Calculated properties

When an O atom (bonded to 1 In and 3 Zn; 3.09 Å from the defect) at interstitial H (charge -1; as a hydroxyl; nearest metals Zn at 2.0 Å, Zn at 2.3 Å, Zn at 2.5 Å, Zn at 2.5 Å and Zn at 2.8 Å) in amorphous In-Zn oxide (In:Zn = 1:5) is calculated with DFT-r2SCAN (remark: such values missed their lab check; a learned potential made the glass; it may ionize in a larger cell; metals trap two of the electrons, and in HSE06 such forms are almost never as stable as charge +1; the sign means little, as η is near 1), the ¹⁷O quadrupolar coupling constant C_Q is 2.05 MHz and the quadrupolar asymmetry parameter ηQ is 0.90.
We ran rev-vdW-DF2 on the band of the Si-O stretch of OH bonded to Si (mixed with the motion of the slab's own bonds; bend of OH bonded to Si; 5 modes per cell) at the reacting site before the step Hf-O-H* + TiCl4 → Hf-O-TiCl3* + HCl (earlier: HfCl4 binds at O-H and loses Cl as HCl, then H2O replaces the grafted group's Cl with OH, releasing HCl (three times)) on low-cristobalite SiO2(101) (single-silanol coverage: 4.9 nm⁻²) (1.6 nm² cell) (remark: not checked against measurements) and found that its IIR per cell (E ⊥ surface) is 320 km/mol.
When a Nb-for-Zr substitution paired with a Sc-for-Zr substitution in monoclinic ZrO2 (charge +1, spin 1/2, about C1 symmetry, nucleus: Zr with 7 O at 2.06 to 2.26 Å, 2.26 Å from the atom with the most spin) is calculated with DD-PBE0 on HSE06 geometries (remark: a lower, rearranged state exists), the e²qQ/h (⁹¹Zr) is -31.6 MHz and the ∫(ρ↑ − ρ↓) dV over the atom's Voronoi cell is -0.013 electrons.
When gaseous RuBr(CO)3 (name: bromotricarbonylruthenium) is calculated with G0W0@ωB97X-D3(BJ)//ωB97X-D3(BJ) (remark: not checked against measurements), the ionization energy of occupied level 1, counted from the highest, degenerate levels grouped is 9.0 eV, the ionization energy of occupied level 2, counted from the highest, degenerate levels grouped is 9.1 eV, the ionization energy of occupied level 3, counted from the highest, degenerate levels grouped is 9.9 eV, the ionization energy of occupied level 4, counted from the highest, degenerate levels grouped is 9.9 eV, the ionization energy of occupied level 5, counted from the highest, degenerate levels grouped is 10.3 eV and the ionization energy of occupied level 6, counted from the highest, degenerate levels grouped is 10.5 eV.
We ran DFT-PBEsol on diffusion of Mo along the (11-23)[1-100] symmetric tilt GB in hcp Ru (remark: the same calculation in r2SCAN missed its lab check) and found that its diffusion activation energy along [1-100], including any defect formation is 2.84 eV and its diffusion activation energy along [11-2-2], including any defect formation is 3.16 eV.
We ran optB88-vdW//rev-vdW-DF2 on H2* + Cl* → HCl* + H* at the (110) facet of IrAl terminated by both Al and Ir, with 7.8 Cl per nm² already preadsorbed (1.02 nm² cell) (remark: the same calculation in rev-vdW-DF2 missed its lab check on clean surfaces' barriers; the layer rearranges into a higher form than its reference, and a lower one may exist; the clean surface's value is doubtful; it binds differently on the clean surface) and found that its TS energy shift, covered minus clean surface, gas-referenced is 0.80 eV.
When the decomposition of surface-bound CH3CH2CH2CH2 to surface-bound CH3CH2CH2CH and H on Si-terminated ZrSi2(021) (c < a < b) is calculated with optB88-vdW//rev-vdW-DF2 (remark: not checked against measurements), the energy of reaction with all species adsorbed separately is 0.34 eV.
We ran PBEsol on HSE06 geometries on a Ga-for-Hf substitution paired with a Ta-for-Hf substitution in HfZrO4 (space group Pc) (polar orthorhombic phase, Hf and Zr in alternate (001) planes, charge -1, spin 1/2, about C1 symmetry, nucleus: Ga with 6 O at 1.94 to 2.24 Å, part of the defect, 3.69 Å from the atom with the most spin) and found that its ⁶⁹Ga quadrupole coupling constant is 8.60 MHz and its ∫(ρ↑ − ρ↓) dV over the atom's Voronoi cell is 0.002 electrons.
We ran rev-vdW-DF2 on the reaction 1/2 Co2(CO)8(g) + 2 O2(g) → Co(s) + 4 CO2(g) (remark: this method missed its lab check, putting depositions too far uphill) and found that its reaction energy without zero-point or thermal corrections is -9.55 eV, its reaction free energy at 200 °C with each gas at 1 bar is -10.16 eV, its reaction free energy at 300 °C with each gas at 1 bar is -10.30 eV and its reaction free energy at 400 °C with each gas at 1 bar is -10.44 eV.
When a C atom (in C4H9S; bonded to 2 H, C and S) of reacted BuSH (split into C4H9S (on Si) and H (on Si)) on pristine NiSi(010) in the Pnma setting with b as the smallest lattice parameter (coverage 0.89 per nm²) is calculated with PBEsol ΔSCF on r²SCAN+rVV10 geometries (remark: not checked against measurements; the thin slab distorts; the surface is metastable, as it has a lower form; other products may be lower), the core-level C 1s binding-energy shift (relative to C bonded to 2 H, C and S in gaseous BuSH, after adding the adsorbate-free surface's work function) is -1.74 eV.
When the entrance-channel complex of the gas-phase TiH3I + SiH4 → TiH4 + SiH3I exchange reaction (singlet) is calculated with r²SCAN-D4//ωB97X-D3(BJ) (remark: not checked against measurements), the 298 K enthalpy referenced to the isolated reactants is -46.1 kJ/mol.
We ran DD-r²SCAN on a C-for-O substitution paired with a La-for-Hf substitution in m-HfO2 (on the O site with 3 Hf neighbours at a mean 2.08 Å, net spin 1 μB at charge +2 and 2 μB at charge +1, in a metastable form at charge +2) (remark: it has rearranged away from the named sites; one charge is never the lowest (negative U); the host also self-traps holes; such barriers missed their lab check, and real ones can be far lower) and found that its Eb (Marcus), hole capture, q = +1 is 0.25 eV.